First-principles data

single F-for-O substitution in amorphous-phase InGaZnO4, O site, original bond lengths 1.81 Å (Ga), 2.00 Å (Zn), 2.10 Å (In)
functional: HSE06 (relaxed in HSE06)
remark: a learned potential made the glass; not checked against measurements; one site in one model; includes a lasting rearrangement of the glass
E_CBM - E(+1/−1): -0.77 eV